DFT results

Formula; System; Theory; Remark; Result
amorphous Al2O3 with 7.2 OH per nm²; "MoCl5 adsorbed on a full inhibitor layer of butylphosphonic acid (bound by BuPO3H2 + OH* → PC4H10O3* + H2O; 5.4 per nm²), less one molecule per cell,, 1.11 nm² cell, gas at 10 Pa"; transition-state theory on r²SCAN+rVV10; "not checked against measurements; one patch of a glass that a learned potential made; the reference layer relaxed to a lower form; the slab has a lower form; with estimated vibrations"; log10 of the equilibrium fractional coverage by the intact molecule at 400 °C, ignoring reactions -4.7
clean TiN(100); "bis(ethylbenzene)molybdenum adsorbed on a full inhibitor layer of butylphosphonic acid (bound by BuPO3H2 → PC4H10O3* + ½ H2; 5.6 per nm²), less one molecule per cell,, 1.78 nm² periodic slab, gas held at 10 Pa"; transition-state theory on r²SCAN+rVV10; "not checked against measurements; its electronic state is in doubt; with estimated vibrations"; log10 of the equilibrium fractional coverage by the intact molecule at 250 °C, ignoring reactions -9.8
amorphous HfO2 surface with an OH density of 6.7 nm⁻²; butanethiol adsorbed, 1.19 nm² periodic slab, gas held at 10 Pa; transition-state theory on ωB97M-V//r²SCAN+rVV10; "not checked against measurements; one patch of a glass that a learned potential made"; log10 of the equilibrium fractional coverage by the intact molecule at 250 °C, ignoring reactions -3.3
amorphous SiO2 surface with an OH density of 4.1 nm⁻²; "HfCl4 adsorbed on a full inhibitor layer of butyltrihydroxysilane (bound by Si(nBu)(OH)3 + H* → SiC4H11O2* + H2O; 2.8 per nm²), 1.45 nm² periodic slab, gas held at 10 Pa"; transition-state theory on ωB97M-V//r²SCAN+rVV10; "not checked against measurements; one patch of a glass that a learned potential made; the slab has a lower form; with estimated vibrations"; log10 of the equilibrium fractional coverage by the intact molecule at 250 °C, ignoring reactions 0.0
amorphous Si3N4, surface groups: 4.3 NH2/nm² + 4.3 NH/nm²; "MoCl5 adsorbed on a full inhibitor layer of benzotriazole (bound by benzotriazole + NH2* → C6H4N3* + NH3; 3.4 per nm²), 1.16 nm² periodic slab, gas held at 10 Pa"; transition-state theory on rev-vdW-DF2//r²SCAN+rVV10; "not checked against measurements; one patch of a glass that a learned potential made; the slab has a lower form; with estimated vibrations"; log10 of the equilibrium fractional coverage by the intact molecule at 400 °C, ignoring reactions -8.7
clean (110) facet of W; "methoxo(methyl)bis(methylcyclopentadienyl)hafnium adsorbed on a full inhibitor layer of acetylacetone (enol) (bound by Hacac → C5H7O2* + ½ H2; 2.7 per nm²), 1.48 nm² periodic slab, gas held at 10 Pa"; transition-state theory on rev-vdW-DF2//r²SCAN+rVV10; "not checked against measurements; with estimated vibrations"; log10 of the equilibrium fractional coverage by the intact molecule at 250 °C, ignoring reactions -9.2
clean (110) facet of Mo; MoO2Br2 adsorbed, 1.12 nm² periodic slab, gas held at 10 Pa; transition-state theory on optB88-vdW//r²SCAN+rVV10; "not checked against measurements; the adsorbed molecule has a nearly broken bond"; log10 of the equilibrium fractional coverage by the intact molecule at 250 °C, ignoring reactions 0.0
clean (0001) facet of Ru; "(1,3-cyclohexadiene)(p-cymene)ruthenium adsorbed on a full inhibitor layer of acetylacetone (enol) (bound by Hacac → C5H7O2* + ½ H2; 2.5 per nm²), less one molecule per cell,, 1.57 nm² periodic slab, gas held at 10 Pa"; transition-state theory on r²SCAN+rVV10; "not checked against measurements; with estimated vibrations"; log10 of the equilibrium fractional coverage by the intact molecule at 250 °C, ignoring reactions -5.8